Calculated properties

Cu3P11 (space group Cm) by r2SCAN → bulk modulus B0 73 GPa
C₁₃H₁₀Br₂N₂ (space group C2/c) by r²SCAN+rVV10 → EFG tensor eigenvalue Vzz for N -8.09 ×10²¹ V/m², η of the EFG at N 0.04, absolute value of the nuclear quadrupole coupling constant of nitrogen 4.00 MHz, highest ν_NQR(N) 3.04 MHz, EFG tensor eigenvalue Vzz for Br 75.5 ×10²¹ V/m², η of the EFG at Br 0.08
AgIn(SeO3)2 (space group Pnma) by r2SCAN → calculated energy band gap 3.4 eV
C₈H₁₄ClGaN₆S₂ (space group P1̄) by r²SCAN+rVV10 → electron effective mass at 6° from the a axis 1.8 m₀, conduction-band effective mass at 14° from the normal to the (001) plane 7.8 m₀, me* at 28° from [11̄0] 25 m₀
La₂Ge₃Si (space group Imm2) by r2SCAN → lightness (L*) 79, CIE 1976 a* coordinate 3, CIE b* 6, chroma in the CIE L*a*b* colour space 6
rubidium cadmium trichloride (RbCdCl₃) (space group Pnma) by r²SCAN+rVV10 → electron effective mass along b 0.39 m₀, electron effective mass along [001] 0.47 m₀, effective electron mass in the a direction 0.50 m₀
C₁₅H₉ClO₂ (space group P1̄) by r²SCAN+rVV10 → Cl 3p electron count per atom (filled states) 5.1, VBM-referenced center of mass of the occupied Cl 3p partial DOS -3.75 eV
UCl₃F (space group C2/m) by r²SCAN+rVV10 → volume 23 Å^3/atom
Rb₃NaCo₂Br₈ (space group P3̄m1) by r²SCAN+U+rVV10 shifted to the HSE06 gap → refractive index for 589 nm light polarised normal to the c axis 1.72, index of refraction along c at a wavelength of 589 nm 1.75
HfRhGa2 (space group Cmcm) by r2SCAN → unscreened Drude plasma frequency ħω_p 4.31 eV, minimum Drude plasma frequency over polarization directions 3.32 eV, lowest plasmon excitation energy 17.14 eV, quasi-static Q_LSPR (−ε1/ε2) at 633 nm 0.06, total solar absorptance of an opaque surface 45 %, visible light transmittance of a 10 nm film 29 %
Na₃Rh₂PuS₆ (space group C2/m) by r2SCAN → nearest-neighbour bond length d(Rh–S) 2.43 Å, nearest-neighbour bond length d(Na–S) 2.71 Å, nearest-neighbour bond length d(Pu–S) 2.72 Å
Cs3RbCl4 (space group Cmmm) by r²SCAN+rVV10 → E_f -2.3 eV/atom